Simulation summary

Crystal  Symmetry  Functional  Remark  Average of the 6 shortest interatomic distances from the W site [Å]
ReS2Te2W  No. 6  PBE+D3(BJ)  -  2.566
CoNi2WO6  R3  PBE  doubtful  1.958
ordered NbWSe2.5Te1.5  No. 6  r2SCAN+D3(BJ)  -  2.637
C5Ta4W  No. 12  PBEsol  -  2.203
C6Hf2Ta3W  No. 8  PBE  -  2.246
Hf3N6Ti2W  No. 12  r²SCAN  -  2.244
O4WZr  No. 13  PBE  -  2.021
S2Se2SnW  No. 8  rVV10  -  2.527